Task: estimate the HSE06 on r2SCAN geometries result for an O atom (bonded to 3 In and 1 Ga at 1.84 to 2.56 Å) in amorphous In-Ga-Zn oxide (In:Ga:Zn = 4:2:3) (defect-free, quenched sample 2) (remark: such values missed their lab check; a learned potential made the glass).
Answer: C_Q(¹⁷O) -3.90 MHz

Q: What does DFT (PBEsol) give for a (21-34) twin boundary in MoP with the WC structure (remark: not checked against measurements)?
A: The ideal work of separation is 3.26 J/m2.

Q: What does rev-vdW-DF2//r2SCAN+rVV10 give for the reaction SiMe3(NMe2) → SiMe3* + NMe2* (dissociative adsorption) on bare Si(100), with buckled dimers (p(2×2)) (1.18 nm² cell) (remark: r2SCAN+rVV10 missed its lab check on barriers)?
A: The activation barrier from the adsorbed state is 0.78 eV, the ETS relative to separated reactants is -0.76 eV and the activation energy for the back reaction is 1.58 eV.

Task: estimate the TASK on r2SCAN+rVV10 geometries result for the Pd(001)/P4mm-KNbO3(001)/Pd(001) junction in short circuit (17 cation planes thick, ending in NbO2, fcc Pd strained to fit the film, abrupt single-domain model) (remark: the same calculation in HSE06 missed its lab check; sensitive to the k-mesh; carriers spilled into the film in r2SCAN+rVV10, so barriers and fields reflect a pinned band edge, not the interface).
Answer: conduction-band offset from the electrode Fermi level (P away from the interface) 0.02 eV, n-type Schottky barrier with polarisation pointing towards the interface -0.45 eV, p-type SBH (polarization away from the interface) 2.42 eV and p-type SBH (polarization into the interface) 2.88 eV

Q: What does ωB97M-V//ωB97X-D3(BJ) give for the gas-phase dissociative ionization e⁻ + InMe(SiH3) → In(SiH3) + CH3⁺ + 2 e⁻ (remark: not checked against measurements)?
A: The reaction threshold energy from thermochemistry at 0 K is 11.02 eV.

Q: What does r2SCAN meta-GGA give for an O atom (bonded to 1 In, 1 Ga and 2 Zn; to 1 In, 1 Ga and 1 Zn without the defect; 2.79 Å from the defect) at an O vacancy (charge +2; the missing O was bonded to 1 In, 1 Ga and 1 Zn; nearest metals In at 1.8 Å, Zn at 2.1 Å, Ga at 2.5 Å, Zn at 2.8 Å and Zn at 3.1 Å) in low-density a-InGaZnO4 model with ρ = 5.24 g·cm⁻³ (remark: such values missed their lab check; a learned potential made the glass; includes a lasting rearrangement of the glass)?
A: The C_Q(¹⁷O) is -2.69 MHz and the electric field gradient asymmetry parameter is 0.39.

Q: What does r2SCAN-D4//ωB97X-D3(BJ) give for the removal of one hydrogen atom from an isolated GeHBr2 molecule to leave GeBr2 (remark: not checked against measurements)?
A: The energy required to break the bond at T = 0 K is 1.46 eV.

Task: estimate the r2SCAN meta-GGA result for a Hf atom (bonded to 7 O at 1.94 to 2.50 Å; 5.5 Å into the orthorhombic Hf0.5Zr0.5O2 from the electrode's outer plane that the polarization points away from) in a stack of orthorhombic Hf0.5Zr0.5O2 between W(001) electrodes (remark: one small model of the interface).
Answer: hafnium net charge from Bader partitioning of the ground-state density 2.70 e

Task: estimate the r2SCAN meta-GGA result for Fe substituting for Zn at the (111) coherent twin boundary in ZnTe (F-43m, No. 216) (a rotation twin, charge +1).
Answer: Q_Bader(Fe), site nearest the fault plane 0.84 e, distance between iron and its closest atom, for Fe on the site nearest the fault plane 2.62 Å, net atomic charge of Fe from Bader analysis, far from the fault 0.84 e and dNN(Fe) far from the fault 2.618 Å

Task: estimate the r2SCAN+rVV10 result for the reaction Si-O + H2 → Si-H + H-O of one molecule with one Si-O bond in amorphous fluorinated silicon oxide (SiOF) with 7 at.% fluorine (simulation cell Si36F8O68) (at one 1.62 Å bond picked as typical, with the attacked Si bonded to 4 O, and the leaving O to 2 Si at an angle of 142° to the bond) (remark: the glass is a bond-switching model).
Answer: change in zero-point energy on forming the prereaction complex from the gas-phase molecule and the empty glass 0.02 eV, zero-point energy (ZPE) contribution to the transition state energy, referenced to the isolated molecule and the empty glass 0.13 eV and ZPE correction to the reaction energy (from the gas-phase molecule and pristine glass) 0.24 eV

Task: estimate the RPBE ΔSCF on r2SCAN+rVV10 geometries result for an N atom (in C6H18N3Sn; bonded to 2 C and Sn) of reacted Sn(NMe2)4 (split into C6H18N3Sn (on Rh) and C2H6N (on Rh)) on clean Rh(111) (coverage 1.01 per nm²) (remark: not checked against measurements; other products may be lower; the hole is probably overscreened in this small cell; a charge-transfer final state, so the main line may lie higher).
Answer: N 1s binding energy shift with respect to N bound to 2 C and one Sn in gas-phase TDMASn after adding the work function of the adsorbate-free surface -0.39 eV

Task: estimate the ωB97M-V/SMD//B3LYP-D4 result for the intermediate in the aqueous cleavage of the Si-N bond of Si(NH2)3-NH2 (a cluster model of silicon nitride) by water (helped by F⁻) (3 further explicit waters, etchant at 1 mol/L, associative path; at this point: adduct).
Answer: Si(central)–N(leaving) Wiberg index 0.37, IAO-derived charge of the silicon center 1.72 e, IAO charge on the leaving N -0.78 e and WBI of the newly formed Si–O bond 0.59

Task: estimate the optB88-vdW//rev-vdW-DF2 result for the reaction Ir(C2H4)2Cp(g) → Ir(s) + 23/4 C(s) + 13/4 CH4(g) (remark: this method missed its lab check, putting depositions too far uphill).
Answer: ΔE_rxn (electronic) -5.21 eV, reaction Gibbs energy at 200 °C with all gaseous species at partial pressures of 1 bar -6.52 eV, reaction Gibbs energy at 300 °C with all gaseous species at partial pressures of 1 bar -6.77 eV and reaction Gibbs energy at 400 °C with all gaseous species at partial pressures of 1 bar -7.00 eV

Q: What does ωB97M-V//ωB97X-D3(BJ) give for the gas-phase dissociative ionization e⁻ + CoF2Cl → CoFCl + F⁺ + 2 e⁻ (remark: not checked against measurements)?
A: The reaction threshold energy from thermochemistry at 0 K is 20.29 eV.

Task: estimate the transition-state theory on HSE06-D3(BJ)//r2SCAN+rVV10 result for the reaction BH3(g) → BH2* + H* (dissociative adsorption; BH2 goes to the Sn atom and H to the Si atom) at the two atoms of one dimer (bare Si and bare Sn) on bare Si(001)-2×1 surface (2.36 nm² cell) (remark: r2SCAN+rVV10 missed its lab check on barriers).
Answer: log10 of the rate constant in s⁻¹ from the adsorbed state at 400 °C 11.4, log10 of the rate constant in s⁻¹ from the adsorbed state at 600 °C 11.8, log10 of the rate constant in s⁻¹ from the adsorbed state at 800 °C 12.1 and log10 of the rate constant in s⁻¹ from the adsorbed state at 1000 °C 12.2

Task: estimate the r2SCAN on r2SCAN+rVV10 geometries result for intact adsorbed SiH2(NEt2)2 on amorphous SiO2 with a surface Si-CH3 density of 4.1 nm⁻² (coverage 0.69 per nm²) (remark: one small patch, and a learned potential made the glass).
Answer: adsorption-induced vacuum level shift ΔE_vac (relative to the surface without adsorbate) 0.23 eV

Task: estimate the LC-ωPBE-D3(BJ)/SMD//B3LYP-D4 result for the aqueous oxidation of the Si-P bond of SiH2(OH)-PH2 (a cluster model of phosphorus-doped silicon) by H2O2 (3 further explicit waters, etchant at 1 mol/L, multistep oxidation) (remark: this method missed its lab check; the change with temperature is unreliable; leaves out a competing branch in which the oxidant splits).
Answer: log10 of the per-bond transition state theory rate in s⁻¹ at 80 °C in 1 M etchant -7.2

Q: What does PBE0-D3(BJ)/SMD//B3LYP-D4 give for the aqueous cleavage of the In-N bond of In(OH)2(H2O)-NHIn(OH)2(H2O) (a cluster model of InN) by HF2⁻ (3 further explicit waters, etchant at 1 mol/L, a path on which the metal first binds the new group) (remark: this method missed its lab check; includes the metal's uptake of water; the metal may hold too few waters; forms with a further bridge, which can be much lower, were left out)?
A: The G_rel of the reactant complex (RC) at 25 °C, with the infinitely separated reactants set to zero is -30.1 kJ mol⁻¹, the Gibbs free energy change at 25 °C from the separated reactants to transition state 1 (In-F bond-forming step) is -5.6 kJ mol⁻¹, the relative Gibbs energy of intermediate 1 (bond intact, new group other than H2O on the metal center, 25 °C, separated reactants = 0) is -44.8 kJ mol⁻¹, the Gibbs energy of the In–F bond-forming transition state (TS2) at 25 °C measured from the reactants at infinite separation is -3.2 kJ mol⁻¹, the G_rel of intermediate 2 after coordination of a new non-water ligand to the metal and before bond cleavage (25 °C, reference: separated reactants) is -53.4 kJ mol⁻¹ and the Gibbs free energy change from the isolated reactants to transition state 3 (indium–nitrogen bond scission) at 25 °C is 17.2 kJ mol⁻¹.

Q: What does CCSD(T)//ωB97X-D3(BJ) give for the gas-phase ion-pair formation e⁻ + BFCl → BCl⁺ + F⁻ + e⁻ (remark: not checked against measurements)?
A: The reaction threshold energy from thermochemistry at 0 K is 11.90 eV.

Q: What does r2SCAN+rVV10 give for aluminum (111) surface, bare before adsorption, with 7.3 × 10¹⁴ F atoms/cm² adsorbed (0.83 nm² cell) (remark: a rebuilt layer, which a real surface needn't reach; from a provisional projection)?
A: The ⟨ICOHP⟩ of intact Al–Al back bonds, before modification, surface Al sites taking up 1 added F is -1.92 eV and the mean ICOHP per intact Al–Al back bond in the modified surface, surface Al carrying 1 added F is -2.07 eV.

Task: estimate the rev-vdW-DF2 result for free-standing single layer of 1T-ZrS2 with one adsorbed nickel atom (remark: such values missed their lab check).
Answer: (+1/0) defect level above the top of the valence band 0.10 eV, (+1/0) defect level below the bottom of the conduction band 1.03 eV and absolute (+1/0) transition level (vacuum level = 0) -6.49 eV

Task: estimate the ωB97M-V/C-PCM//B3LYP-D4 result for the aqueous cleavage of the Si-O bond of Si(OSiH3)F2-OSiH3 (a cluster model of SiO2) by HF (4 further explicit waters, etchant at 1 mol/L, associative path) (remark: this method missed its lab check; in ωB97M-V/SMD it lies below a neighboring minimum, so is no barrier from that side).
Answer: relative Gibbs energy of the third transition state (hydrogen transfer, 25 °C, separated reactants = 0) 46.8 kJ mol⁻¹

Task: estimate the CCSD(T)//ωB97X-D3(BJ) result for the formation of the MoOF2⁺/O⁻ ion pair in electron collisions with free MoO2F2 molecules (remark: not checked against measurements; some of this molecule's thresholds have a large triples correction).
Answer: reaction threshold energy from thermochemistry at 0 K 14.57 eV

Task: estimate the ωB97M-V//ωB97X-D3(BJ) result for gaseous CH2=CHCN (name: acrylonitrile) (remark: more diffuse functions might bind the anion more; the ion is at best metastable).
Answer: C 2p weight in the excess-electron MO of the relaxed anion 79 %, N 2p weight in the excess-electron MO of the relaxed anion 16 %, contribution from outside the free atoms' occupied shells to the extra electron's orbital in the optimised anion 5 % and RMS radius of the excess-electron orbital in the relaxed anion 2.0 Å

Q: What does transition-state theory on r2SCAN-D4//PBE0-D3(BJ) give for the gas-phase reaction GeH3(NiPr2) → GeH3(NHiPr) + propene (remark: not checked against measurements)?
A: The log10 k_uni (s⁻¹) in the high-pressure limit at 200 °C is -15.0, the log10 k_uni (s⁻¹) in the high-pressure limit at 300 °C is -10.0 and the log10 k_uni (s⁻¹) in the high-pressure limit at 400 °C is -6.5.

Task: estimate the ωB97X-D3(BJ) result for gaseous AsOF2⁺ (singlet, cation of: difluorooxoarsenic).
Answer: harmonic vibrational frequency of mode 1 of 6 (ascending order) 223 cm-1, harmonic vibrational frequency of mode 2 of 6 (ascending order) 255 cm-1, harmonic vibrational frequency of mode 3 of 6 (ascending order) 291 cm-1, harmonic vibrational frequency of mode 4 of 6 (ascending order) 830 cm-1, harmonic vibrational frequency of mode 5 of 6 (ascending order) 878 cm-1 and harmonic vibrational frequency of mode 6 of 6 (ascending order) 1128 cm-1

Task: estimate the ωB97M-V//PBE0-D3(BJ) result for the gas-phase reaction SiH2Cl2 → SiHCl + HCl (remark: this method missed its lab check on main-group barriers).
Answer: activation enthalpy at 298 K (one step) 295.3 kJ mol⁻¹

Q: What does transition-state theory on ωB97M-V//r2SCAN+rVV10 give for HfI4 adsorbed on a full inhibitor layer of acetic acid (bound by AcOH + NH2* → C2H3O2* + NH3; 4.3 per nm²) on amorphous Si3N4 with 4.3 NH2 and 4.3 NH per 100 Å² of surface (1.16 nm² cell, gas at 10 Pa) (remark: not checked against measurements; one patch of a glass that a learned potential made; the slab has a lower form; with estimated vibrations)?
A: The log10(θ) at adsorption-desorption equilibrium for the intact molecule, 250 °C, reactions ignored is 0.0.

Q: What does scalar-relativistic r2SCAN give for a neutral F atom interacting with a neutral Sr atom in vacuum (lowest electronic state found, spin-unrestricted)?
A: The N↑ − N↓ at 0.15 Å separation is 1, the N↑ − N↓ at 0.2 Å separation is 1, the N↑ − N↓ at 0.25 Å separation is 3, the N↑ − N↓ at 0.3 Å separation is 3, the N↑ − N↓ at 0.35 Å separation is 1 and the N↑ − N↓ at 0.4 Å separation is 1.

Q: What does LDA on r2SCAN+rVV10 geometries give for a t-Hf0.5Zr0.5O2 (101) slab in vacuum (P42/nmc, 5 cation layers) (indexed on a 3.6 × 3.6 × 5.2 Å cell, Hf and Zr in alternate planes, in-plane lattice relaxed, with areas as cut, bare) (remark: not checked against measurements)?
A: The surface energy σ (mean of both faces) is 1.19 J/m2, the energy measured from that of the bulk P21/c monoclinic structure is 420.2 meV per cation, the parent bulk phase energy with the monoclinic (P21/c) bulk set to zero is 84.7 meV per cation and the size of the vacuum-level shift from one face to the other is 0.13 eV.

Task: estimate the PBE0-D3(BJ)//ωB97X-D3(BJ) result for the gas-phase dissociation MgCl(NEt2) → MgCl + NEt2 (remark: not checked against measurements).
Answer: energy required to break the bond at T = 0 K 2.82 eV

Q: What does r2SCAN meta-GGA give for an ordered alloy with Be substituting for 1 of 8 Al atoms in AlN (P63mc, No. 186) (wurtzite structure, neutral Al7BeN8 cell of symmetry P3m1, in tension along [0001], other stresses relaxed)?
A: The Cauchy stress at 11.2% tensile strain is 32.2 GPa.